Computed values

| Crystal | Space group | System | Theory | Remark | Result |
|---|---|---|---|---|---|
| substrate-free ZrO2 film with a thickness of 5 cation layers, cut parallel to the (111) plane of the polar Pca21 crystal | - | c as the polar axis, uptake of 2 H2O per surface in a 46 Å² cell | r2SCAN+rVV10 | not checked against measurements; it may have no barrier to the lower form; only metastable | relative change in interlayer spacing from the bulk value for cation layers 4 and 5 (layer 1 at the positive face of the polarisation) 0.5 % |
| antipolar orthorhombic (Pbca) HfO2 doped with 18.8 cat.% Tb, charge-compensated by oxygen vacancies on 4.69% of the O sites | - | relaxed lattice parameters and positions (zero stress), one Hf26Tb6O61 SQS, no configurational averaging | GGA-PBEsol | not checked against measurements; a more distorted form of the stress-free antipolar phase is lower; 4f levels left out | theoretical band gap E_g (counting any defect levels) 4.0 eV |
| *CH3CH → *CH3C + *H on the Si/Ti-terminated Ti5Si3(0001) facet | - | - | RPBE//rev-vdW-DF2 | the program warned about an electronic state | transition-state energy relative to the adsorbed reactant 0.52 eV |
| Mo | Im-3m, cubic | cadmium diffusion via vacancies, replacing molybdenum, with a molybdenum-site vacancy as its partner | RPBE on r2SCAN geometries | not checked against measurements | migration barrier in all three dimensions 1.33 eV; energy of the highest solute–vacancy exchange transition state above the lowest-energy solute–vacancy pair 0.41 eV; solute–vacancy binding energy (positive = attractive) 0.51 eV |
| Ga/La co-doped zinc-blende AlN (16.7% Ga and 16.7% La, as fractions of cation sites) | - | relaxed lattice parameters and positions (zero stress), one Al32Ga8La8N48 SQS, no configurational averaging | LDA | the same calculation in HSE06 missed its lab check | theoretical band gap E_g (counting any defect levels) 2.2 eV |
| amorphous In-Ga-Zn oxide (In:Ga:Zn = 3:1:1) | - | O atom (bonded to 2 In and 1 Ga; 3.52 Å from the defect) at interstitial H (charge +1; as a hydroxyl; nearest metals Zn at 2.2 Å, In at 2.4 Å, In at 2.6 Å, Ga at 2.6 Å and In at 2.9 Å) | LAK on r2SCAN geometries | such values missed their lab check; a learned potential made the glass | electric quadrupole coupling constant C_Q of the O-17 nucleus 3.19 MHz |
| vitreous Zr2Al2O7 | - | one N2 molecule, deepest energy well in a single cell, centered 1.86 Å from the closest atom of the undisturbed matrix, with a closest contact of 2.28 Å between N and O | r2SCAN+rVV10 | not checked against measurements; a learned potential made the glass; for the intact gas, which may also react with the glass | insertion energy (from the gas phase, negative when bound) 2.57 eV; zero-point correction to the dissolution energy 0.07 eV |
| alpha-quartz SiO2 | P3221, trigonal | oxygen–phosphorus complex (O_i–P_Si), total spin moment of 0 μB in the +1 charge state and 1 μB in the 0 charge state, with a metastable structure in the 0 charge state | r²SCAN | one vibration describes it poorly; such values missed their lab check | 1D effective phonon energy ħΩ, charge +1, +1/0 CCD 46 meV; 1D effective phonon energy ħΩ, charge 0, +1/0 CCD 39 meV |
| aqueous SiF3-OSi(OH)3 + HF reaction (Si–O cleavage, SiO2 cluster model) | - | microsolvated by 2 extra waters, 1 mol/L etchant, associative route, not the most favorable path found | ωB97M-V/SMD//B3LYP-D4 | this method missed its lab check | ΔG‡ at 25 °C (maximum rise in G from the reactants or any prior minimum) 39.1 kJ mol⁻¹ |
| molybdenum phosphide MoP | P-6m2, hexagonal | germanium diffusion via vacancies, replacing phosphorus, with a phosphorus-site vacancy as its partner | r²SCAN | not checked against measurements; activation energies built on it missed their lab check | migration barrier within the (001) plane 1.93 eV; upper bound on the migration barrier for three-dimensional diffusion 4.07 eV; energy of the highest solute–vacancy exchange transition state above the lowest-energy solute–vacancy pair 1.80 eV |
| VAl3 | I4/mmm | D022 structure, in tension along [110], other stresses relaxed | r²SCAN | - | transverse strain along [001] at 1% tensile strain -0.2 %; transverse strain along [001] at 2.5% tensile strain -0.4 %; transverse strain along [001] at 5% tensile strain -0.9 %; transverse strain along [001] at 7.5% tensile strain -1.3 %; transverse strain along [001] at 10% tensile strain -1.8 %; transverse strain along [001] at 12.5% tensile strain -2.3 % |
| monoclinic HfO2, space group P21/c, with Y on 6.25% and Ta on 6.25% of cation sites | - | film constrained in plane to the (001) net of the polar phase, biaxially strained by +2%, own lowest-energy orientation, alloy modeled by one Hf28Y2Ta2O64 SQS | GGA-PBEsol | not checked against measurements | energy above the polar Pca2_1 film -85.1 meV per formula unit |